Within HSE06 (relaxed in HSE06), an interstitial O2 molecule in amorphous InGaZnO4 (cooled at 270 K/ps) (at a site beside a void where it rests at charge 0 as a triplet O2 molecule, with O bonded to no metal, and O bonded to no metal, Fermi level at the conduction band minimum, against O2 gas) (remark: a learned potential made the glass; not checked against measurements, and a related check on crystals missed; without dispersion; one site in one model; includes a lasting rearrangement of the glass) is found to have a formation energy at charge -1 of 0.22 eV.
The reaction O-H* + Ru(EtCp)2 → O-Ru(EtCp)* + EtCpH (Ru(EtCp)2 = bis(ethylcyclopentadienyl)ruthenium) at a full inhibitor layer of (dimethylamino)trimethylsilane (bound by SiMe3(NMe2) + H* → SiC3H9* + C2H7N; 2.8 per nm²), less one molecule per cell, on amorphous SiO2 with 4.1 OH per nm² (1.45 nm² cell) was studied in r²SCAN+rVV10 (remark: one patch of a glass that a learned potential made; the slab has a lower form), where its QTAIM charge of the reacting O atom at the transition state equals -1.45 e, its QTAIM charge of the reacting H atom at the transition state equals 0.42 e, its QTAIM charge of the reacting Ru atom at the transition state equals 0.79 e and its QTAIM charge of the reacting C atom at the transition state equals -0.19 e.